| crystal | symmetry | system | method | remark | result |
|---|---|---|---|---|---|
| additional Cl atom adsorbed on the Si-terminated (112) surface of tetragonal WSi<sub>2</sub> carrying 8.0 preadsorbed Cl per nm² | - | supercell area of 1.24 nm² | RPBE//rev-vdW-DF2 | the same calculation in rev-vdW-DF2 missed its lab check on clean surfaces; the surface itself rearranges; the layer rearranges into a lower form than its reference; the layer has a lower arrangement that the search missed; may include a further rebuilding of the surface | ΔE<sub>ads</sub> (negative for stable adsorption) -2.26 eV |
| amorphous Ta<sub>2</sub>O<sub>5</sub> surface with OH at an areal density of 4.7 nm⁻² | - | C atom (in CH3AlCl; bonded to 3 H and Al) of the adsorbed product of the step O-H* + AlMe2Cl → O-AlMeCl* + CH4, adsorbed at an areal density of 0.79/nm² | PBEsol ΔSCF on r2SCAN+rVV10 geometries | not checked against measurements; one small patch, and a learned potential made the glass; the surface is metastable, as it has a lower form; the product may have lower forms | C 1s core-level shift with respect to C bound to 3 H and Al in gaseous dimethylaluminum chloride -2.32 eV |
| potassium interstitial in amorphous WSi<sub>2</sub> | - | initially placed in the largest voids and relaxed, averaged over sites | RPBE on r2SCAN geometries | not checked against measurements; a learned potential made the glass | formation energy in the K-rich limit (bulk K reference) 3.11 eV |
| 4H-silicon carbide | - | substitutional Ru on the Si site (RuSi), polytype: 4H, site: Si (hexagonal), charge: +1, unpaired electrons: 1 | PBEsol (partly with r2SCAN force constants) + T-matrix | not checked against measurements; the defect's scattering is probably a little low; a charged defect's resonance can depend on the cell's size; leaves out scattering by the defect's spin or reorientation; rough, as its electronic state depends on the k-points; the force constants are rough; sensitive to a small gap between the defect's levels | lowest phonon scattering resonance frequency (sharp or broad) from phase-shift analysis 4.0 THz |
| the reaction HCHO* → HCO* + H* on Ru(0001) precovered with 3.1 Me-amd per nm² | - | 1.59 nm² cell, Me-amd: N,N'-dimethylacetamidinate | r2SCAN+rVV10//rev-vdW-DF2 | the same calculation in rev-vdW-DF2 missed its lab check on clean surfaces' barriers | E<sub>TS</sub> − E<sub>IS</sub>, with the adsorbed reactant as initial state 0.09 eV |
| low-density amorphous InGaZnO<sub>4</sub> (4.75 g/cm³) | - | O atom (bonded to 2 In and 1 Ga; 3.30 Å from the defect) (the higher in shift of 2 such) at an O vacancy (charge 0; the missing O was bonded to 2 In and 1 Ga; nearest metals In at 1.5 Å, Ga at 1.7 Å, Zn at 2.5 Å, In at 2.7 Å and Ga at 3.0 Å) | r²SCAN | not checked against measurements; a learned potential made the glass; includes a lasting rearrangement of the glass; with the core hole its sign may differ | initial-state ΔBE(O 1s) vs. the O mean in the defect-free film -0.08 eV; ΔE<sub>B</sub>(O 1s, initial state) with respect to the same site in the defect-free cell 0.39 eV |
| PdSi | Pnma | free-standing 0.86 nm diameter [001] nanowire, 24 atoms per repeat, as Pd12Si12 | r²SCAN | partly reconstructed from the ideal cut | density of states at the Fermi level 0.299 states/(eV atom) |
| (2×1)-reconstructed Ge(100) surface with each dimer atom capped by a single I | - | etch step (*Ge)2(*GeI)GeI + HI(g) → (*Ge)(*GeI)GeI2 + *GeH (HI breaking the Ge-Ge back bond), cell area 1.28 nm² | rev-vdW-DF2//r2SCAN+rVV10 | r2SCAN+rVV10 missed its lab check on barriers; a higher saddle may lie on the way; a lower path may exist | E<sub>act</sub> (adsorbed reactants → TS) 2.02 eV; transition-state energy relative to the separated reactants 1.80 eV; back-reaction barrier 0.99 eV; overall activation energy (maximum energy increase from any state to any subsequent state) 2.02 eV |